| Crystal | Symmetry | System | Theory | Remark | Result |
|---|---|---|---|---|---|
| zinc blende GaP | F-43m | oxygen-for-phosphorus substitution neighboring a silicon-for-gallium substitution (O_P–Si_Ga), charge +1, spin 1/2, about Cs symmetry, nucleus: Ga with 4 P at 2.36 to 2.39 Å, 3.82 Å from the atom with the most spin, mean of 2 alike | r²SCAN on HSE06 geometries | this charge is never the stable one | net spin on the atom (in its Voronoi cell) 0.010 electrons |
| intermediate of the gas-phase ligand exchange Ir(acac)(cod) + AlI3 → Ir(cod)I + Al(acac)I2 | - | singlet, with both the old and the new bonds; acac: acetylacetonate, cod: 1,5-cyclooctadiene | ωB97X-D3(BJ) | - | Ir-O distance (bond that the reaction breaks) 2.12 Å; Ir-O Mayer bond order (bond that the reaction breaks) 0.32; Al-I distance (bond that the reaction breaks) 2.58 Å; Al-I Mayer bond order (bond that the reaction breaks) 0.81; Ir-I distance (bond that the reaction forms) 2.68 Å; Ir-I Mayer bond order (bond that the reaction forms) 0.48 |
| reaction Rh(MeCp)(chd)(g) + 63/2 H2O2(g) → Rh(s) + 12 CO2(g) + 39 H2O(g) | - | chd: 1,3-cyclohexadiene | ωB97M-V with measured sublimation enthalpies | this method missed its lab check | reaction enthalpy at 298 K -103.43 eV |
| bare NiAl (110) substrate | - | C atom (in a molecule with no bond to the surface; bonded to 3 C and Pt) of intact adsorbed Pt(MeCp)Me3, 1.08 nm⁻² coverage | RPBE ΔSCF on r²SCAN+rVV10 geometries | not checked against measurements; a charge-transfer final state, so the main line may lie higher | core-level C 1s binding-energy shift (relative to C bonded to 3 C and Pt in gaseous Pt(MeCp)Me3, after adding the adsorbate-free surface's work function) -0.81 eV |
| orthorhombic ZrO2 (Pbcn, nonpolar) doped with 6.25 cation% Sc and 3.12 anion% Cl | - | zero pressure, one Zr30Sc2O62Cl2 SQS | PBEsol | not checked against measurements | energy relative to the polar Pca21 phase 71.8 meV per formula unit |
| elementary step SiH4* → SiH3* + H* on the Si termination of TaSi2(10-12) at 19.6 nm⁻² F precoverage | - | supercell area of 1.53 nm² | optB88-vdW//rev-vdW-DF2 | the same calculation in rev-vdW-DF2 missed its lab check on clean surfaces' barriers; the layer has a lower arrangement that the search missed; the surface itself rearranges; may include a further rebuilding of the surface; only an estimate, as no saddle converged; a reactant or product has no intact minimum | energy of the transition state relative to the gas-phase reactant 2.17 eV |
| a single Al adatom on Hf(0001) | - | - | PBEsol | the same calculation in r2SCAN+rVV10 missed its lab check on barriers | hopping diffusion barrier in the easiest direction 0.204 eV |
| α-cristobalite SiO2(101) with 4.9 single silanols per nm² | - | reaction Zn-O-H* + AlMe3 → Zn-O-AlMe2* + CH4 (next cycle's ligand exchange; following O-H* + ZnMe2 → O-ZnMe* + CH4 and then O-ZnMe* + H2O → O-Zn(OH)* + CH4; the grafted Zn is bonded to one O and one OH of the surface), 1.63 nm² cell | transition-state theory on r²SCAN+rVV10 | this method missed its lab check on barriers | log10 of the rate constant of crossing the barrier in s⁻¹ (from the adsorbed state, 100 °C) -0.4; log10 of the rate constant of crossing the barrier in s⁻¹ (from the adsorbed state, 200 °C) 2.6; log10 of the rate constant of crossing the barrier in s⁻¹ (from the adsorbed state, 300 °C) 4.6; log10 of the rate constant of crossing the barrier in s⁻¹ (from the adsorbed state, 400 °C) 6.0 |
| Mn substituting for Si at the (111) twin boundary in MnP-type NiSi | - | 2.63 solute atoms per nm² | PBEsol + Landauer transport | the same calculation in r2SCAN missed its lab check on pure metals' clean boundaries; the solute hardly binds there; the solute's site lies off the boundary plane; the solute changed the boundary's structure; what a magnetic solute adds depends strongly on the functional; may not be converged | specific resistance of one spin channel alone (spin up) 3.40 fΩ m²; specific resistance of one spin channel alone (spin down) 3.66 fΩ m² |
| Mo | Im-3m | substitutional chlorine (Cl_Mo), supercell with 108 lattice sites | r2SCAN | - | middle principal value of the elastic dipole tensor 1.8 eV; highest principal value of the elastic dipole tensor 1.8 eV |
| HfO2 | Pca2_1 | zirconium-for-hafnium substitution neighboring a vacant oxygen site (Zr_Hf–Va_O), charge +1, spin 1/2, on the O site with 3 Hf at a mean 2.10 Å, about C1 symmetry, nucleus: O with 3 Hf at 2.13 to 2.27 Å and 1 Zr at 2.16 Å, 2.16 Å from the atom with the most spin | PBEsol on HSE06 geometries | the electron may be partly the host's own | isotropic ¹⁷O hyperfine coupling a -13.4 MHz; axial ¹⁷O hyperfine coupling b (A∥ = a + 2b) -2.09 MHz; quadrupole coupling eQVzz/h of ¹⁷O -1.16 MHz; net spin on the atom (in its Voronoi cell) 0.015 electrons |
| SiHCl3* → SiHCl2* + Cl* on the Ni-terminated δ-Ni2Si(100) surface (b < a < c setting) with 13.4 Si/nm² preadsorbed | - | supercell area of 1.05 nm² | rev-vdW-DF2 | - | Si-Cl distance in the transition state (breaking bond) 2.15 Å; magnitude of the transition state's imaginary frequency (rigid slab) 77 cm-1; net Bader charge on the adsorbate in the transition state -0.28 e; zero-point correction to the forward barrier -0.01 eV |
| gaseous As(NEt2)2 | - | name: bis(diethylamido)arsenic | ωB97M-V//ωB97X-D3(BJ) | not checked against measurements | adiabatic electron affinity 0.89 eV |
| 4H-SiC | - | beryllium-for-silicon substitution neighboring a beryllium-for-silicon substitution (Be_Si–Be_Si), 4H polytype, charge -1, spin 1/2, on the hexagonal site of Si and the hexagonal site of Si, about C1 symmetry, nucleus: Si with 4 C at 1.86 to 1.90 Å, 1.86 Å from the atom with the most spin | PBEsol on HSE06 geometries | - | net spin on the atom (in its Voronoi cell) 0.008 electrons |
| bare InP (110) substrate | - | Cl atom (bonded to In of the surface) of reacted SiCl4 (split into Cl3Si (on P) and Cl (on In)), 0.68 nm⁻² coverage | r²SCAN ΔSCF on r²SCAN+rVV10 geometries | not checked against measurements; other products may be lower | core-level Cl 2p3/2 binding-energy shift (relative to Cl bonded to Si in gaseous SiCl4) -4.16 eV; initial-state part of the Cl 2p3/2 shift (relative to Cl bonded to Si in gaseous SiCl4) -2.02 eV; final-state (screening) part of the Cl 2p3/2 shift (relative to Cl bonded to Si in gaseous SiCl4) -2.14 eV |
| RhAl | Pm-3m | titanium-for-aluminum substitution (Ti_Al) | PBEsol on r²SCAN geometries | not checked against measurements | solution energy (against bulk Ti and bulk Al) 0.48 eV |
| HfSiO4 | I4_1/amd | boron-for-silicon substitution neighboring an yttrium-for-hafnium substitution (B_Si–Y_Hf), charge -1, spin 1/2, about Cs symmetry, nucleus: O with 1 B at 1.49 Å and 2 Hf at 2.21 to 2.45 Å, 2.04 Å from the atom with the most spin | r²SCAN on HSE06 geometries | the sign means little, as η is near 1 | quadrupole coupling eQVzz/h of ¹⁷O 8.61 MHz |
| amorphous In-Ga oxide (In:Ga = 2:1) | - | In atom (with a share of the trapped electrons; neighbours O at 2.13, 2.16, 2.23, 2.31 and 2.45 Å; nearest metal Ga at 2.72 Å; 1.86 Å from the defect) at an O vacancy (charge 0; the missing O was bonded to 2 In and 1 Ga; nearest metals Ga at 1.7 Å, In at 1.9 Å, In at 2.4 Å, In at 3.0 Å and Ga at 3.1 Å) | r2SCAN | a learned potential made the glass | gain of s electrons in the atom's sphere (relative to the same atom without the defect) 0.10 |
| reaction Ti(CH3)2Cp2* → Ti(cyclo[CCHCHCHCH])(CH3)2(Cp)* + H* on Si/Ti-terminated Ti5Si3(0001) | - | - | rev-vdW-DF2 | this method missed its lab check; the program warned about an electronic state; the barrier may be too low, as DFT didn't follow the whole path | activation barrier from the adsorbed reactant 0.46 eV; energy of the transition state relative to the gas-phase reactant -1.36 eV |
| clean Ir(111) | - | surface Ir atom (bonded to 9 Ir, and to O of the adsorbate; 0.1 Å above the adsorbate-free surface's top heavy atom; one of 5 alike) beside the adsorbed product of the step RuO4 → RuO3* + O*, 0.98 nm⁻² coverage | RPBE ΔSCF on r²SCAN+rVV10 geometries | its lab check passed, but had no case like this; the product may have lower forms | core-level Ir 4f7/2 binding energy (from the Fermi level, calibrated to one measured line) 60.63 eV; core-level Ir 4f7/2 binding-energy shift (relative to the substrate's own line) -0.18 eV |
| Si_C near the SiO2/4H-SiC polar-face interfaces (model 3) | - | 4H-SiC(0001)/SiO2, Si face, interface 1, 6.4 Å inside the SiC, site coordination 4 Si | HSE06 | one site in one model; this method missed its lab check | effective correlation energy U (charge +1) 0.56 eV |
| aniline adsorbed on diamond(111), with one H on each top C atom | - | molecular adsorption, coverage 1.14 nm⁻² | ωB97M-V//r²SCAN+rVV10 | not checked against measurements | adsorption energy (negative if bound) -0.64 eV |
| amorphous Si40O70 (SiOₓ, x = 1.75) | - | one NH3 molecule | PBE0-D3(BJ) on r²SCAN+rVV10 geometries | not checked against measurements; the glass is a bond-switching model | solution energy at the lowest site (from the free gas, negative if bound, median over 5 cells) -0.68 eV |
| Ni(tmeda)Cl2 + OH → Ni(CH3N(CH2)CH2CH2N(CH3)CH3)Cl2 + H2O in the gas phase | - | tmeda: tetramethylethylenediamine | r²SCAN-D4//ωB97X-D3(BJ) | the same calculation in ωB97M-V missed its lab check on transition metals' reaction enthalpies; spin-contaminated | reaction enthalpy at 298 K -170.6 kJ/mol |